Compound	Symmetry	System	Functional	Remark	a_iso(¹⁷O) [MHz]	Electron–nuclear dipolar coupling constant T for ¹⁷O (A∥ = A_iso + 2T) [MHz]
alpha-quartz SiO2	P3221, #154	complex formed by a N-on-O substitution and Cu in an interstitial position (N_O–Cu_i), charge -1, spin 1/2, about C1 symmetry, nucleus: O with 2 Si at 1.61 to 1.62 Å, 3.11 Å from the atom with the most spin	r2SCAN on HSE06 geometries	this charge is never the stable one; in a test radical the isotropic part was over 25% off the all-electron value	-8.25	-1.02